Simulation summary

[PBEsol] Si: the Si(001) surface with 2 C and 1 O added, structure 62cd98: E − E_start = -1.26 eV
[r²SCAN] HfO2: the (−111) surface of monoclinic HfO2 with 1 C, 2 F and 3 H added, structure e04a13: E − E_start = -7.04 eV